DFT results

Formula & Symmetry & Case & Theory & Remark & Result & experiment \\
\hline
GeF4 & I4/mmm & - & HSEsol & - & theoretical electronic band gap 5.90 eV & - \\
Pb2SbBr & P3m1 & on the lattice of Pb2SbI & DFT-HSE06 & - & theoretical electronic band gap 0.70 eV & - \\
rhombohedral Sb & R-3m & - & DFT-PBEsol & doubtful & density of states within about 0.4 eV of the Fermi energy 0.165 states/eV per atom & - \\
ordered CoP0.5As0.5 & Pmc2_1 & - & DFT-PBEsol & - & density of states within about 0.2 eV of the Fermi energy 0.556 states/eV per atom & - \\
ZnHgF3 & R-3c & - & SevenNet-l3i5 (machine-learned potential) & - & mean atomic volume 13.9 A^3/atom & - \\
ScIrSb & P-62m & - & DFT-PBEsol & without LO-TO splitting & highest Γ-point phonon frequency 258 cm-1 & - \\
Bi2O3 & P-4b2 & - & MS2 & - & theoretical electronic band gap 0.51 eV & Bi2O3 (phase not stated): band gap = 2.8 eV (n-type electrode) \\
HgCl2 & Pnma & at the lattice parameters of PbCl2 & HSE06@PBE & - & theoretical electronic band gap 2.01 eV & unstrained HgCl2 (Pnma): band gap = 4.4 eV \\
Ag3In & P-3m1 & - & rSCAN & - & theoretical electronic band gap 0.00 eV & - \\
ordered Sc0.5Al0.5N & P3m1 & - & GW (G0W0 from PBE) & - & theoretical minimum direct band gap 4.477 eV & - \\
Cd4SSeTe2 & Pm & at 2 GPa & DFT-HSE06 & - & theoretical electronic band gap 1.08 eV & - \\
Na2V3Cl8 & R-3m & - & DFT (LDA) & not the ground state; doubtful: it includes the strain energy of another functional's geometry & ΔEf -1.39 eV/atom & - \\